{"compound": "amorphous Ti36Al54O10 (a-Ti36Al54O10)", "system": "rapidly cooled from the liquid state", "method": "r2SCAN on PBEsol geometries", "remark": "a learned potential made the glass", "rough share of the projected density of states at the Fermi level (on Ti) [%]": 89, "rough share of the projected density of states at the Fermi level (on Al) [%]": 9, "rough share of the projected density of states at the Fermi level (on O) [%]": 2}